First-principles data

Within r2SCAN with HSE06 band edges, Mo vacancy in BaMo4O8(PO4)2 (space group I-42m) is found to have a transition level above valence band (-2/-3) of 2.55 eV, a transition level below conduction band (-2/-3) of 0.66 eV, a transition level above valence band (-3/-4) of 3.15 eV and a transition level below conduction band (-3/-4) of 0.06 eV.

Within r2SCAN, the (010) facet of Cu2C5NH4SCl (space group Pc) (terminated by Cl over Cu and Cu) is found to have a filled surface states above valence top of 0.11 eV and a tensile surface stress averaged over directions of 0.1 N/m.